Q: What does PBEsol give for monoclinic ordered NaTa₀.₇₅Nb₀.₂₅Se₁.₅Te₀.₅ [Cm]?
A: The density is 7.201 g/cm³, the mean distance to the nearest neighbour is 2.704 Å, the lattice constant a is 31.23 Å, the lattice constant b is 3.560 Å, the lattice constant c is 6.164 Å and the β of the conventional cell is 101.4 °.

Task: estimate the r²SCAN result for hexagonal ScAgO₂ [P6₃/mmc].
Answer: density 5.532 g/cm³, mean distance to the nearest neighbour 2.086 Å and mean distance from Ag to its 2 nearest neighbours 2.074 Å

Q: What does r²SCAN give for monoclinic Nb₈BC₃ [C2/m]?
A: The density is 7.694 g/cm³, the mean distance to the nearest neighbour is 2.178 Å, the lattice constant a is 9.929 Å, the lattice constant b is 6.208 Å, the lattice constant c is 7.428 Å and the β of the conventional cell is 131.9 °.

Task: estimate the r²SCAN result for Nb12Cu3Pb [Fm-3].
Answer: density 9.088 g/cm³, mean distance to the nearest neighbour 2.629 Å, lattice constant a 10.34 Å, mean distance from Cu to its 12 nearest neighbours 2.860 Å and mean distance from Pb to its 12 nearest neighbours 2.985 Å

Task: estimate the r²SCAN result for Sc4SbTeS3 [Cm].
Answer: density 4.229 g/cm³, mean distance to the nearest neighbour 2.650 Å, lattice constant a 12.94 Å, lattice constant b 3.826 Å, lattice constant c 9.491 Å and β of the conventional cell 118.6 °

Q: What does PBEsol give for tetragonal Sc₈Co₆GaGe [I4/mmm]?
A: The density is 5.739 g/cm³, the mean distance to the nearest neighbour is 2.683 Å, the lattice constant a is 4.413 Å, the lattice constant c is 25.42 Å, the mean distance from Ga to its 14 nearest neighbours is 2.983 Å and the mean distance from Ge to its 14 nearest neighbours is 2.984 Å.

Experiment gives WTe2 (orthorhombic, Pmn21) a density of 9.43 g/cm³ (298 K).
Q: What does r2SCAN+D3(BJ) give for orthorhombic tungsten ditelluride [Pnma]?
A: The density is 9.318 g/cm³, the mean distance to the nearest neighbour is 2.742 Å, the lattice constant a is 6.270 Å, the lattice constant b is 3.501 Å, the lattice constant c is 14.26 Å and the mean distance from W to its 8 nearest neighbours is 2.783 Å.

Q: What does r²SCAN give for tetragonal CuAgB₂S₄ [I4̄]?
A: The density is 4.409 g/cm³, the mean distance to the nearest neighbour is 2.059 Å, the lattice constant a is 5.225 Å, the lattice constant c is 8.864 Å, the mean distance from Cu to its 4 nearest neighbours is 2.343 Å and the mean distance from Ag to its 4 nearest neighbours is 2.458 Å.